| Crystal | Symmetry | Method | Remark | Result |
|---|---|---|---|---|
| cobalt monogermanide (CoGe) | C2/m | r2SCAN meta-GGA | - | average volume per atom 12 Å^3/atom |
| Ba2PtRhN2 | Pmmm | r2SCAN meta-GGA | - | intensity reflection coefficient at 450 nm 36 %; intensity reflection coefficient at 550 nm 29 %; intensity reflection coefficient at 633 nm 44 %; intensity reflection coefficient at 650 nm 46 % |
| ScPtIn | P-62m | r2SCAN meta-GGA | - | mean atoms-in-molecules (AIM) charge on Sc 1.64 e; mean atoms-in-molecules (AIM) charge on Pt -1.79 e; mean atoms-in-molecules (AIM) charge on In 0.15 e |
| MgRuB4 | Pbam | r2SCAN meta-GGA | - | E_form -0.2 eV/atom |
| Rb2NaGaSb2 | Ibam | r²SCAN+rVV10 | - | electron effective mass mn* (density of states) 1.8 m₀; effective density of states at the conduction band edge at room temperature 6e+19 cm⁻³; energy separation between the two lowest conduction bands 0.07 eV; mh* 0.94 m₀; effective hole mass for density of states calculations 2.5 m₀; NV (300 K) 9.6e+19 cm⁻³ |
| Zr7Pt3 | P63mc | r2SCAN meta-GGA | - | bulk modulus B 114 GPa |
| Cu3NiCr8S16 | R3m | r2SCAN meta-GGA | - | fractional change in magnetic moment per fractional change in volume 0.64; incompressibility K 95.7 GPa |
| Pd8InBi2 | Immm | r2SCAN meta-GGA | - | calculated VBM–CBM gap 0.0 eV |
| ZrNi2Zn | P63/mmc | r2SCAN meta-GGA | metallic, and in good metals electrons carry most of the heat | Pugh's ratio B/G 2.79; longitudinal wave speed cL 5.41 km/s; transverse speed of sound 2.67 km/s; mean sound speed 2.99 km/s; Debye temperature 367 K; minimal lattice thermal conductivity (k_min) 1.0 W/m·K |
| Sc2Fe9Ga8 | R-3m | r2SCAN meta-GGA | - | largest magnetic moment from the spin density integrated over an atomic sphere 2.44 Bohr magnetons |
| NiPt2Si2 | P-1 | r2SCAN meta-GGA | - | closest Ni–Si contact distance 2.36 angstrom; closest Pt–Si contact distance 2.43 angstrom |
| SrMn7N10 | Pc | r2SCAN meta-GGA | - | mean atoms-in-molecules (AIM) charge on Sr 1.64 e; mean atoms-in-molecules (AIM) charge on Mn 1.55 e; mean atoms-in-molecules (AIM) charge on N -1.25 e |
| TlMo3O8 | C2/m | r²SCAN+U shifted to the HSE06 gap | - | static refractive index n(0) 2.14; ion-clamped dielectric constant 4.58; refractive index n (λ = 589 nm) 2.34; long-wavelength birefringence 0.057; double refraction for 589 nm light 0.182; direct absorption edge (α = 1 μm⁻¹) 2.48 eV |
| YPtZn | Pnma | r2SCAN meta-GGA | - | E_form -1.0 eV/atom |
| La3SbPO | P21/m | r²SCAN+rVV10 | - | E_form -2.2 eV/atom |
| Rh6PdPt2 | P42/mnm | r2SCAN meta-GGA | - | mean atoms-in-molecules (AIM) charge on Rh 0.10 e; mean atoms-in-molecules (AIM) charge on Pd -0.01 e; mean atoms-in-molecules (AIM) charge on Pt -0.30 e |
| Ca3Rh7Zn2 | R-3m | r2SCAN meta-GGA | - | per-atom electron population of the occupied Rh(4d) states 8.5; Rh 4d-band center vs. EF (occupied states) -2.17 eV; per-atom electron population of the occupied Zn(3d) states 10; Zn 3d-band center vs. EF (occupied states) -7.05 eV |
| Zr3CoNi | C2/m | r2SCAN meta-GGA | - | L* (CIELAB colour) 81; CIELAB a* (+ red, − green) 1; CIELAB yellow-blue coordinate b* 3; C* value in CIELAB color space 3 |
| Tl2InPuCl8 | P2/m | r²SCAN+rVV10 | - | average volume per atom 31 Å^3/atom |
| Zr3VFe4 | P4/mmm | r2SCAN meta-GGA | - | magnetization M 0.4 μB/atom |
| BaSrAuGe2Si | Fmmm | r2SCAN meta-GGA | - | mean atoms-in-molecules (AIM) charge on Ba 1.28 e; mean atoms-in-molecules (AIM) charge on Sr 1.40 e; mean atoms-in-molecules (AIM) charge on Au -1.01 e; mean atoms-in-molecules (AIM) charge on Ge -0.66 e; mean atoms-in-molecules (AIM) charge on Si -0.36 e |
| Y3Si | Pnma | r2SCAN meta-GGA | - | Fermi-level density of states 0.41 per eV per atom |
| CaY3Au2 | Pmc21 | r2SCAN meta-GGA | - | average volume per atom 27 Å^3/atom |
| Ti4ZnC2 | Cmcm | r2SCAN meta-GGA | - | imaginary part of the dielectric constant due to interband transitions at 0.5 eV 46; imaginary part of the dielectric constant due to interband transitions at 0.75 eV 33; imaginary part of the dielectric constant due to interband transitions at 1 eV 28; imaginary part of the dielectric constant due to interband transitions at 1.25 eV 24; imaginary part of the dielectric constant due to interband transitions at 1.5 eV 17; imaginary part of the dielectric constant due to interband transitions at 2 eV 16 |